Li2CuP in P63/mmc, #194 | PET-OMAD-S (machine-learned potential) | bulk modulus 62 GPa